Calculated properties

bare Ru(0001) versus chlorinated monoclinic HfO2(-111), with 2.3 terminal Cl and 6.9 bridging Cl per nm², initial uptake of tricarbonyl(trimethylenemethane)ruthenium with no inhibitor, precursor at 10 Pa | transition-state theory on rev-vdW-DF2//r2SCAN+rVV10 (no better than guessing on published processes) (remark: this method missed its lab check on sticking probabilities; first steps on ideal surfaces, not a film's selectivity; this approach missed its lab check on selectivity; uptake on Ru(0001) may be too high) | log10 uptake-rate ratio, Ru(0001) vs. Cl-terminated HfO2, at 150 °C: 20.8 | log10 uptake-rate ratio, Ru(0001) vs. Cl-terminated HfO2, at 250 °C: 17.4 | log10 uptake-rate ratio, Ru(0001) vs. Cl-terminated HfO2, at 350 °C: 15.0